1. perovskite CaTiO3 with 6 Sn for Ti in 8 formula units, one quasi-random cell, stress-free: LDA (remark: not checked against measurements) energy relative to 0.25 perovskite CaTiO3 + 0.75 perovskite CaSnO3 33.5 meV per formula unit